Computed values

1. InGaAsSb in R3m, (11-20)-oriented surface, film 4.4 angstroms in thickness: PBE surface energy per unit area 0.3 J/m^2
2. WMoSi4 in P4/mmm, (101) surface, 8.9 Å film: PBE (remark: doubtful: it includes the strain energy of another functional's geometry) surface energy per unit area 2.2 J/m^2